formula, space group, method, result
Pt2Ga13 intermetallic, "P-1, no. 2", r2SCAN, ħω_p 5.06 eV; rms Fermi velocity ⟨v_F²⟩^(1/2) 7.76 ×10⁵ m/s; ρλ 16.0 ×10⁻¹⁶ Ω m²; smallest intraband plasma frequency 4.07 eV; maximum plasma energy ħω_p 5.72 eV; resistivity × MFP along the best axis 13.0 ×10⁻¹⁶ Ω m²
BaMnAl4, Pmma, r2SCAN, ħω_p 2.27 eV; rms Fermi velocity ⟨v_F²⟩^(1/2) 3.93 ×10⁵ m/s; ρλ 40.3 ×10⁻¹⁶ Ω m²; smallest intraband plasma frequency 0.89 eV; maximum plasma energy ħω_p 2.99 eV; resistivity × MFP along the best axis 23.5 ×10⁻¹⁶ Ω m²
Ni3O2(BO3), "P2/m, no. 10", r²SCAN+U, ħω_p 1.38 eV; rms Fermi velocity ⟨v_F²⟩^(1/2) 1.52 ×10⁵ m/s; ρλ 46.9 ×10⁻¹⁶ Ω m²; smallest intraband plasma frequency 1.04 eV; maximum plasma energy ħω_p 1.56 eV; resistivity × MFP along the best axis 38.5 ×10⁻¹⁶ Ω m²
DySe, Fm-3m, r2SCAN, ħω_p 6.75 eV; rms Fermi velocity ⟨v_F²⟩^(1/2) 9.31 ×10⁵ m/s; ρλ 10.6 ×10⁻¹⁶ Ω m²
SrRh6Si4, P-6m2, r2SCAN, ħω_p 3.23 eV; rms Fermi velocity ⟨v_F²⟩^(1/2) 4.37 ×10⁵ m/s; ρλ 22.0 ×10⁻¹⁶ Ω m²; smallest intraband plasma frequency 3.15 eV; maximum plasma energy ħω_p 3.38 eV; resistivity × MFP along the best axis 20.8 ×10⁻¹⁶ Ω m²
Ni2RhZn2 intermetallic, "C2/m, no. 12", r2SCAN, ħω_p 4.41 eV; rms Fermi velocity ⟨v_F²⟩^(1/2) 3.61 ×10⁵ m/s; ρλ 11.1 ×10⁻¹⁶ Ω m²; smallest intraband plasma frequency 3.44 eV; maximum plasma energy ħω_p 5.45 eV; resistivity × MFP along the best axis 8.45 ×10⁻¹⁶ Ω m²
Sr2Pd2Al3, C2/m, r2SCAN, ħω_p 3.96 eV; rms Fermi velocity ⟨v_F²⟩^(1/2) 5.54 ×10⁵ m/s; ρλ 19.4 ×10⁻¹⁶ Ω m²; smallest intraband plasma frequency 2.92 eV; maximum plasma energy ħω_p 4.94 eV; resistivity × MFP along the best axis 14.7 ×10⁻¹⁶ Ω m²
SrAg3Sn, Cm, r2SCAN, ħω_p 3.93 eV; rms Fermi velocity ⟨v_F²⟩^(1/2) 6.49 ×10⁵ m/s; ρλ 22.5 ×10⁻¹⁶ Ω m²; smallest intraband plasma frequency 3.52 eV; maximum plasma energy ħω_p 4.35 eV; resistivity × MFP along the best axis 18.2 ×10⁻¹⁶ Ω m²
Ta3Nb4Au intermetallic, "Pmmm, no. 47", r2SCAN, ħω_p 5.07 eV; rms Fermi velocity ⟨v_F²⟩^(1/2) 4.40 ×10⁵ m/s; ρλ 9.17 ×10⁻¹⁶ Ω m²; smallest intraband plasma frequency 4.55 eV; maximum plasma energy ħω_p 5.73 eV; resistivity × MFP along the best axis 7.23 ×10⁻¹⁶ Ω m²
niobium nickel sulfide Nb2NiS6, "C2/m, no. 12", r²SCAN+rVV10, ħω_p 1.85 eV; rms Fermi velocity ⟨v_F²⟩^(1/2) 3.74 ×10⁵ m/s; ρλ 57.7 ×10⁻¹⁶ Ω m²; smallest intraband plasma frequency 0.23 eV; maximum plasma energy ħω_p 2.97 eV; resistivity × MFP along the best axis 23.1 ×10⁻¹⁶ Ω m²
strontium silver platinum oxide Sr2AgPtO6, "P21/c, no. 14", r2SCAN, ħω_p 1.03 eV; rms Fermi velocity ⟨v_F²⟩^(1/2) 1.09 ×10⁵ m/s; ρλ 58.8 ×10⁻¹⁶ Ω m²; smallest intraband plasma frequency 0.90 eV; maximum plasma energy ħω_p 1.15 eV; resistivity × MFP along the best axis 50.9 ×10⁻¹⁶ Ω m²
SrTiIr, P4/nmm, r2SCAN, ħω_p 2.58 eV; rms Fermi velocity ⟨v_F²⟩^(1/2) 2.41 ×10⁵ m/s; ρλ 20.1 ×10⁻¹⁶ Ω m²; smallest intraband plasma frequency 1.34 eV; maximum plasma energy ħω_p 3.02 eV; resistivity × MFP along the best axis 15.2 ×10⁻¹⁶ Ω m²
CsReCl6, C2/c, r²SCAN+rVV10, ħω_p 0.80 eV; rms Fermi velocity ⟨v_F²⟩^(1/2) 1.04 ×10⁵ m/s; ρλ 85.4 ×10⁻¹⁶ Ω m²; smallest intraband plasma frequency 0.39 eV; maximum plasma energy ħω_p 0.97 eV; resistivity × MFP along the best axis 56.5 ×10⁻¹⁶ Ω m²
LaYIn3 intermetallic, "Cmcm, no. 63", r2SCAN, ħω_p 3.35 eV; rms Fermi velocity ⟨v_F²⟩^(1/2) 4.64 ×10⁵ m/s; ρλ 21.5 ×10⁻¹⁶ Ω m²; smallest intraband plasma frequency 2.09 eV; maximum plasma energy ħω_p 4.37 eV; resistivity × MFP along the best axis 13.9 ×10⁻¹⁶ Ω m²
Zr2PdGa, Amm2, r2SCAN, ħω_p 3.59 eV; rms Fermi velocity ⟨v_F²⟩^(1/2) 3.34 ×10⁵ m/s; ρλ 13.8 ×10⁻¹⁶ Ω m²; smallest intraband plasma frequency 2.85 eV; maximum plasma energy ħω_p 4.17 eV; resistivity × MFP along the best axis 11.1 ×10⁻¹⁶ Ω m²
Y2NiRh intermetallic, "P4/mmm, no. 123", r2SCAN, ħω_p 5.32 eV; rms Fermi velocity ⟨v_F²⟩^(1/2) 6.16 ×10⁵ m/s; ρλ 11.3 ×10⁻¹⁶ Ω m²; smallest intraband plasma frequency 4.71 eV; maximum plasma energy ħω_p 5.60 eV; resistivity × MFP along the best axis 10.7 ×10⁻¹⁶ Ω m²
Ca2Rh3Sn5 intermetallic, "Cmc21, no. 36", r2SCAN, ħω_p 3.66 eV; rms Fermi velocity ⟨v_F²⟩^(1/2) 4.48 ×10⁵ m/s; ρλ 17.4 ×10⁻¹⁶ Ω m²; smallest intraband plasma frequency 2.42 eV; maximum plasma energy ħω_p 4.99 eV; resistivity × MFP along the best axis 9.70 ×10⁻¹⁶ Ω m²
EuGa2Al2 intermetallic, "I4/mmm, no. 139", r2SCAN, ħω_p 3.80 eV; rms Fermi velocity ⟨v_F²⟩^(1/2) 6.02 ×10⁵ m/s; ρλ 22.7 ×10⁻¹⁶ Ω m²; smallest intraband plasma frequency 3.02 eV; maximum plasma energy ħω_p 4.14 eV; resistivity × MFP along the best axis 20.5 ×10⁻¹⁶ Ω m²
yttrium neptunium arsenide YNpAs2, "P4/mmm, no. 123", r2SCAN, ħω_p 1.71 eV; rms Fermi velocity ⟨v_F²⟩^(1/2) 4.19 ×10⁵ m/s; ρλ 74.1 ×10⁻¹⁶ Ω m²; smallest intraband plasma frequency 1.66 eV; maximum plasma energy ħω_p 1.74 eV; resistivity × MFP along the best axis 69.5 ×10⁻¹⁶ Ω m²
UCoSn intermetallic, "P-62m, no. 189", r2SCAN, ħω_p 1.93 eV; rms Fermi velocity ⟨v_F²⟩^(1/2) 2.53 ×10⁵ m/s; ρλ 38.2 ×10⁻¹⁶ Ω m²; smallest intraband plasma frequency 1.62 eV; maximum plasma energy ħω_p 2.44 eV; resistivity × MFP along the best axis 26.6 ×10⁻¹⁶ Ω m²
ScGaAl intermetallic, "Immm, no. 71", r2SCAN, ħω_p 4.25 eV; rms Fermi velocity ⟨v_F²⟩^(1/2) 6.02 ×10⁵ m/s; ρλ 18.0 ×10⁻¹⁶ Ω m²; smallest intraband plasma frequency 3.24 eV; maximum plasma energy ħω_p 5.23 eV; resistivity × MFP along the best axis 13.1 ×10⁻¹⁶ Ω m²
Sr2PdIn7 intermetallic, "P-4m2, no. 115", r2SCAN, ħω_p 4.41 eV; rms Fermi velocity ⟨v_F²⟩^(1/2) 7.82 ×10⁵ m/s; ρλ 20.7 ×10⁻¹⁶ Ω m²; smallest intraband plasma frequency 3.29 eV; maximum plasma energy ħω_p 4.88 eV; resistivity × MFP along the best axis 17.3 ×10⁻¹⁶ Ω m²
SrRu2Al9 intermetallic, "P6/mmm, no. 191", r2SCAN, ħω_p 3.74 eV; rms Fermi velocity ⟨v_F²⟩^(1/2) 5.52 ×10⁵ m/s; ρλ 21.5 ×10⁻¹⁶ Ω m²; smallest intraband plasma frequency 3.30 eV; maximum plasma energy ħω_p 4.48 eV; resistivity × MFP along the best axis 15.2 ×10⁻¹⁶ Ω m²
CsTlPbBi2 intermetallic, "I-4m2, no. 119", r²SCAN+rVV10, ħω_p 2.00 eV; rms Fermi velocity ⟨v_F²⟩^(1/2) 4.62 ×10⁵ m/s; ρλ 59.2 ×10⁻¹⁶ Ω m²; smallest intraband plasma frequency 1.86 eV; maximum plasma energy ħω_p 2.27 eV; resistivity × MFP along the best axis 45.7 ×10⁻¹⁶ Ω m²